DFT results

| Formula | Symmetry | System | Functional | Remark | Surface energy [J/m²] |
|---|---|---|---|---|---|
| (100)-oriented Mg5CdO6 surface | #12 | 13.9-Å-thick slab | r2SCAN | doubtful: it includes the strain energy of another functional's geometry | 2.49 |
| (11-20)-oriented AgGaO2 surface | #156 | 4.6-Å-thick slab | MACE-MPA-0 (machine-learned potential) | - | 0.13 |
| (110)-oriented AlB2P3 surface | #36 | 5.2-Å-thick slab | LDA | doubtful: it includes the strain energy of another functional's geometry | 1.39 |
| gamma-CuBr | F-43m | (110) surface, 12.1 Å film | PBE+D3 | doubtful: it includes the strain energy of another functional's geometry | 0.30 |